{"compound": "TaN", "space_group": "P-6m2", "system": "dissolved Ca, rich limits set by the pure elements or spontaneous vacancies, ignoring other compounds", "method": "optB86b-vdW on r2SCAN geometries", "remark": "the same calculation in r2SCAN missed its lab check; a structure wasn't relaxed in its final electronic state; this route is in doubt", "Q (V_Ta mechanism, equilibrium, Ta-rich, from the most stable site) [eV]": 6.61, "equilibrium Ea for Ta-vacancy-assisted diffusion from the ground-state site, N-rich [eV]": 3.94}
{"compound": "CTa", "space_group": "No. 225", "system": "Cd impurity, rich limits set by the pure elements or spontaneous vacancies, ignoring other compounds", "method": "optB86b-vdW on r2SCAN geometries", "remark": "the same calculation in r2SCAN missed its lab check; this route is in doubt", "Q (V_Ta mechanism, equilibrium, Ta-rich, from the most stable site) [eV]": 8.33, "equilibrium Ea for Ta-vacancy-assisted diffusion from the ground-state site, C-rich [eV]": 7.73}